Simulation summary

| Formula | Symmetry | Functional | Result |
|---|---|---|---|
| CuCrCl4F | #15 | r2SCAN+U | calculated density 2.88 g/cm3; energy relative to the most stable decomposition products 34 meV/atom |
| CoAlSi | I4/mmm | r2SCAN meta-GGA | calculated density 4.76 g/cm3; energy relative to the most stable decomposition products 31 meV/atom; cohesive energy per atom 4.73 eV per atom; DOS at EF 0.25 per eV per atom |
| ZnPdO3 | R3c | vdW-DF-cx | calculated density 6.99 g/cm3; energy relative to the most stable decomposition products 50 meV/atom |
| Ba4Pt7Si2 | #166 | r2SCAN meta-GGA | calculated density 11.09 g/cm3; energy relative to the most stable decomposition products 7 meV/atom; cohesive energy per atom 5.33 eV per atom; DOS at EF 0.44 per eV per atom |